First-principles data

At the r²SCAN+D3(BJ) level, ordered Ga$_{0.5}$Al$_{0.5}$Te$_{0.125}$Se$_{0.875}$ [P3m1, #156] shows a hole effective mass (harmonic mean over directions) of 0.283 m_e.

According to LDA, KHCl2 [I4/mcm] (remark: doubtful: it includes the strain energy of another functional's geometry) has an energy relative to the P21/m phase of -62.61 meV/atom.

According to optB88-vdW, CuSiP$_2$ [I$\bar{4}$2d, #122] has a density of electronic states g(E) within roughly 0.2 eV on either side of the Fermi level of 0.566 states/eV per atom.

At the GGA-PBEsol level, Nb2GaC MAX phase [P63/mmc] shows a density of electronic states g(E) within roughly 0.2 eV on either side of the Fermi level of 0.428 states/eV per atom.

According to AM05, URuGa [P$\bar{6}$2m, #189] (+2.25% uniaxial strain along [0001]) has a magnetic moment of 0.47 μB/atom.

At the vdW-DF3-opt2 level, AlB$_3$N$_3$P [Amm2, #38] shows a density of electronic states g(E) within roughly 0.2 eV on either side of the Fermi level of 0.172 states/eV per atom.

According to GLLB-SC, PbClI [Pnma, #62] (remark: doubtful) has a hole effective mass (harmonic mean over directions) of 1.978 m_e.

At the HSE level, Hf2ZrNi4Si4 [Immm] (-1% uniaxial strain along [001]) shows an atomic volume of 13.8 Å³ per atom.

According to DD-r²SCANH, SrZrTeO$_6$ [P312, #149] has a calculated min. direct gap of 6.059 eV.

According to GGA-PBEsol, HgSn$_2$Se$_3$ [I4/mmm, #139] has a softest optical mode frequency at q = 0 (negative if unstable) of 27.75 cm⁻¹, a spectral reflectance at 589 nm of 59.12 %, a refractive index n (λ = 589 nm) of 3.670, a k at 589 nm of 3.755, a refractive index n (λ = 193 nm) of 1.151 and a k at 193 nm of 1.642.

According to WC, FeSn$_4$ [P4/mcc, #124] has a ΔE$_f$ of 0.05 eV/atom.

At the r²SCAN+D3(BJ) level, C$_6$H$_2$Br$_2$N$_2$O [P2$_1$2$_1$2$_1$, #19] (remark: without LO-TO splitting) shows a highest-frequency Γ mode without LO–TO splitting of 3210 cm⁻¹.

According to GGA-PBEsol, SrSiCl$_6$ [Fm$\bar{3}$m, #225] has a conduction-band effective mass of 0.47 m_e.

At the r²SCAN level, ZnTe (zinc telluride) [P6$_4$22, #181] (-3.6% biaxial strain in the (11-20) plane) shows a conduction-band effective mass of 0.09 m_e. Experimentally, unstrained ZnTe (phase not stated) has an electron mass of 0.124 m_e (1.5 K, polaron mass).

According to PET-OMat-S (machine-learned potential), Ti2V2Si4As3P [I4mm] has a bulk modulus B of 140 GPa.

According to GGA-PBEsol, HfZrTaO6 [I4mm] has a density of electronic states g(E) within roughly 0.2 eV on either side of the Fermi level of 0.516 states/eV per atom.